compound & symmetry & case & functional & remark & heat of formation [eV atom⁻¹] \\
\hline
trigonal Pt5 S1 Se8 Te1 & P3m1 & - & rSCAN & doubtful: it includes the strain energy of another functional's geometry & -0.4 \\
La5SeP4 & R-3m & - & DFT (PBEsol) & - & -1.7 \\
TiWO5 & Cm & - & DFT (PBEsol) & - & -2.5 \\
cubic C1 N1 & F$\bar{4}$3m & - & RPA@r2SCAN & - & 2.6 \\
hexagonal Ag5 Ta1 & P$\bar{6}$2m & - & revTPSS & doubtful: it includes the strain energy of another functional's geometry & 0.3 \\
HfTiV2Ge2 & Cmmm & - & optPBE-vdW & doubtful: it includes the strain energy of another functional's geometry & -0.5 \\
Ni4TiSi3 & Cmm2 & - & DFT (r2SCAN) & - & -0.4 \\
monoclinic Au2 Ga1 Se3 & Cc & - & N12 & - & -0.1 \\
YRh2GeP & I4mm & - & DFT-LDA & doubtful: it includes the strain energy of another functional's geometry & -1.1 \\
monoclinic Al1 Co4 Ni3 & P2/m & - & DFT (PBEsol) & - & -0.1 \\
orthorhombic F5 Hg2 K1 & Immm & - & MS-PBEl & - & -1.6 \\
tetragonal C1 O2 & P4$_2$/mnm & relaxed from P42/mnm & MACE-MPA-0 (machine-learned potential) & doubtful: it includes the strain energy of another functional's geometry & -1.5 \\
rhombohedral Cd3 S1 Se4 Sn2 & R3m & - & MACE-MPA-0 (machine-learned potential) & - & -0.5 \\
monoclinic Bi5 P1 Sc6 & C2/m & - & PET-MAD-S 1.6 (machine-learned potential) & - & -1.0 \\
cubic Al3 Ir1 Mo12 & Fm$\bar{3}$ & - & SevenNet-0 (machine-learned potential) & - & -0.3 \\
tetragonal Au1 B1 Se2 & I$\bar{4}$2d & - & RPA@r2SCAN & doubtful: it includes the strain energy of another functional's geometry & 0.0 \\
rhombohedral Cd4 Hg3 S6 Se1 & R3m & - & DFT (r2SCAN) & - & -0.5 \\
cubic Co3 Cr1 & Pm$\bar{3}$m & - & DFT (r2SCAN) & - & 0.3 \\
triclinic Al1 Ga3 S2 Se1 Te1 & P1 & P1 site ordering, fraction of unlike pairs = 50% & rev-vdW-DF2 & doubtful: it relaxed to a cell whose proportions differ from the given one's by over 8% & -0.6 \\
orthorhombic Ca1 Fe1 Ge2 Ir1 & F222 & ordered, space group F222 & DFT (PBEsol) & doubtful: it relaxed to a cell whose proportions differ from the given one's by over 8% & -0.5 \\
rhombohedral Cd6 Hg1 Se7 & R3m & - & AM05 & doubtful: it includes the strain energy of another functional's geometry & -0.5 \\
orthorhombic As3 B5 N1 P1 & Imm2 & - & DFT (PBEsol) & - & 0.0 \\
monoclinic Ga4 In4 S1 Se1 Te6 & Pm & - & DFT (PBEsol) & - & -0.3 \\
hexagonal B6 Mg1 V2 & P6/mmm & - & RPA@r2SCAN & - & -0.5 \\